Simulation summary

At the revTPSS level, the (010) face of orthorhombic Al2GaPAs2 (Imm2) (thickness t = 11.9 Å) shows an electron affinity (EA) of 4.21 eV.

At the r2SCAN+D4 level, a two-dimensional structure of rhombohedral BiSbTe3 (R3m) (N = 2 layers) (remark: doubtful) shows an electron affinity (EA) of 4.39 eV.

According to mTASK, the (001) face of monoclinic YBiO4 (P2/c) (thickness t = 10.9 Å) has an electron affinity (EA) of 5.26 eV.

According to optPBE-vdW, the (100) surface of Sn2Ge3SeTe4 (Imm2) (8.4 Å film) has an electron affinity (EA) of 4.25 eV.